Within WC, Ba2SrCaO8 [Immm] (remark: doubtful: the cell and its end members may not have kept one structure) is found to have a ΔH_mix relative to BaSrO4 (Cmmm) and BaCaO4 (Cmmm) of -4.981 meV atom⁻¹.